First-principles data

1. ordered Sn0.25Ge0.75(10-10) surface in R-3, No. 148, 9.0 Å slab: HISS work function Φ 4.48 eV
2. BaMg2Zn2Ge2 in R-3m, (11-20) surface, 8.9 Å film: HISS (remark: doubtful: this k-mesh is coarse for a metal) work function Φ 3.40 eV
3. MnRh3Ga2(11-20) surface in P-3m1, No. 164, 8.5 Å slab: r²SCAN work function Φ 4.61 eV
4. Ca4Sb2N, (100) surface slab, slab thickness of about 10 Å, indexed in the ordered cell, Ca atoms nearest the surface replaced with Ba: HSE (remark: doubtful: this k-mesh is coarse for a metal) work function Φ 3.89 eV